First-principles data

| Compound | Space group | Functional | Result |
|---|---|---|---|
| MgMn2Rh2P4 | P21/m | r2SCAN+rVV10 | volume 14.3 Å³ per atom |
| Mn3AlC2 | P63/mmc, #194 | DFT (r2SCAN) | E_f -0.10 eV per atom |